Simulation summary

According to PET-MAD-S 1.6 (machine-learned potential), a neutral vacant Pd site (VPd) in hexagonal Au1 Pd2 Zn6 [P-62m] (27-atom cell, from the pure elements) has a defect formation enthalpy ΔHf of 1.64 eV.
According to hybrid DFT (HSE06), tetragonal Hf2 Si1 [I4/mcm] has a calculated electronic band gap of 0.00 eV.
At the hybrid DFT (HSE06) level, Cu substituting for Au in Sc5Co2Au [Fmmm] (1 in 4) (remark: doubtful: this method may have relaxed the cell to another structure than the given one) shows a DOS near EF (about ±0.4 eV) of 0.673 states/eV per atom.
According to DFT (r2SCAN), tetragonal Mn3 Ta1 V2 [P4/mmm] has a DOS near EF (about ±0.2 eV) of 0.262 states/eV per atom.
According to vdW-DF2, Cd substituting for Cu in LaYAgCu [P4mm] (1 in 8) has a DOS near EF (about ±0.4 eV) of 0.968 states/eV per atom.
According to rVV10, a nanosheet of rhombohedral Co1 I3 [R-3] (2 layers) has a cleavage energy Ecl of 0.35 J/m^2.
According to DFT-PBEsol, Li at the Mg position (LiMg) in tetragonal Ca1 Mg2 Y3 [P4/mmm] (1 in 8) has a DOS near EF (about ±0.4 eV) of 1.206 states/eV per atom.
At the HISS level, a (110)-oriented slab of Ag1 Au1 Ca1 Sr1 (about 8 Å thick) shows a work function of 2.68 eV.